First-principles data

When Ruddlesden-Popper Ba2SnO4 [I4/mmm] is calculated with GW (G0W0@r2SCAN), the calculated max. energy gap near EF is 4.720 eV and the calculated energy gap between occupied and unoccupied states is 4.720 eV.

We ran r2SCAN+rVV10 on Sn substituting for Ta in TaMoN [P4/nmm] (1 in 8) and found that its energy of substitution is 4.60 eV.

When Ga-site Al (Al_{Ga}) in PdNiGa [P4/nmm] (1/8 substitution) is calculated with BEEF-vdW, the near-Fermi-level density of states (DOS, window half-width ≈ 0.4 eV) is 0.685 states/eV per atom.

We ran DFT-HSE06 on a neutral Si vacancy (V_{Si}) in Sn2GeSi [P-3m1] (32-site supercell, all Δμ = 0 relative to the elemental phases) (remark: doubtful: it includes the strain energy of another functional's geometry) and found that its defect formation enthalpy ΔHf is 0.25 eV.

We ran DFT-r2SCAN on Sc2Ge2O7 [Fd-3m] and found that its ρ_calc is 5.169 g/cm³, its mean NN distance is 1.933 Å, its unit-cell parameter a is 9.627 Å and its average nearest-neighbor distance around Ge (CN = 6) is 1.876 Å.

We ran DFT-PBEsol on Sc3As2S(0 1 0) [Immm] (5.3 Å slab) and found that its near-Fermi-level density of states (DOS, window half-width ≈ 0.2 eV) is 0.362 states/eV per atom.

We ran DFT-r2SCAN on a neutral Si interstitial (Si_{i}) in Mg3Y3PtSi2 [P-62m] (cell size N_atoms = 27) and found that its near-Fermi-level density of states (DOS, window half-width ≈ 0.4 eV) is 0.348 states/eV per atom.

When the (100) surface of YCuO3 [Pnma] (12.4 Å film) is calculated with DFT-HSE06, the electron affinity χ is 5.09 eV.

We ran DFT-r2SCAN on Ag substituting for V in D022 VAl3 [I4/mmm] (1 in 9) and found that its energy of substitution is 2.34 eV.

When a (100)-oriented slab of CaRuP (thickness ≈ 12 Å, indices referred to the ordered cell, Sr substituted for the outermost Ca) is calculated with DFT-HSE06, the work function Φ is 2.75 eV.

We ran DFT-PBEsol on Ta-site Mo (Mo_{Ta}) (site 1 of 2) in Ta2NbVO10 [Amm2] (1/4 substitution) (remark: doubtful: the moment doesn't fit the electron count, so bands are partly filled on this k-mesh) and found that its cell spin magnetic moment is 0.611 μB and its largest single-site spin moment (m_max) is 0.127 μB.

When Pd-site Ni (Ni_{Pd}) (12-fold site) in Pd5HgAs [P4/mmm] (1/20 substitution) is calculated with r2SCAN+rVV10 (remark: doubtful: the average over energy may be far from the value at the Fermi level itself, and can even change the other way), the near-Fermi-level density of states (DOS, window half-width ≈ 0.4 eV) is 0.510 states/eV per atom.

When vanadium-site Ni (Ni_{V}) in Ta2VO6 [P42/mnm] (1/4 substitution) is calculated with DFT-r2SCAN (remark: not the ground state), the cell spin magnetic moment is 10.96 μB and the largest single-site spin moment (m_max) is 2.205 μB.

We ran DFT-HSE06 on Mg-site Y (Y_{Mg}) (12-fold site) in MgB7 [Imma] (1/4 substitution) (remark: doubtful: it includes the strain energy of another functional's geometry) and found that its energy of substitution is 1.17 eV.

When ZrTa2N(1 0 0) [P4/nmm] (8.2 Å slab) is calculated with DFT-HSE06 (remark: doubtful: it includes the strain energy of another functional's geometry), the surface energy γ is 2.71 J/m2.

We ran SCAN+rVV10 on Ti6Ag5Au3 [Amm2] and found that its calculated energy band gap is 0.00 eV.

We ran PET-OMat-S (machine-learned potential) on RbVCl6(0 1 0) [C2/m] (13.8 Å slab) and found that its surface energy γ is 0.02 J/m2.

When HfZrCl4 [Pm] is calculated with MACE-MPA-0+D3(BJ) (machine-learned potential) (remark: doubtful: it relaxed to a cell whose proportions differ from the given one's by over 8%), the average volume per atom is 22.8 A^3/atom.

When pyroxene-type FeGeO3(0 0 1) (7.5 Å slab) is calculated with DFT-HSE06 (remark: doubtful), the calculated energy band gap is 1.54 eV.

We ran MS1 on Ca2NbN3 [C2/c] and found that its directional harmonic mean hole mass ⟨1/mh*⟩⁻¹ is 0.582 mₑ.

When Nb2WTiSi4 [Pmm2] is calculated with DFT-r2SCAN, the near-Fermi-level density of states (DOS, window half-width ≈ 0.4 eV) is 0.476 states/eV per atom.

We ran DFT (LDA) on the (110) surface of ScAgZn2 [Fm-3m] (18.0 Å film) (remark: doubtful: it includes the strain energy of another functional's geometry) and found that its surface energy γ is 1.58 J/m2.

We ran PET-OMAD-S (machine-learned potential) on AgCu5 [Cmmm] and found that its frequency of the lowest Γ-point optical mode (negative values denote imaginary frequencies) is 120.8 1/cm.

When α-cristobalite SiO2 [P41212] is calculated with LAK, the optical transition energy (median) is 14.35 eV.